How well do first-principles methods describe CdI2 (P-3m1)?

Density: expt.: 5.67 g/cm³ (α (C6)); 5.679 g/cm³ (CdI2 type, X-ray density) | calculated: DFT (PBE) 4.8 g/cm³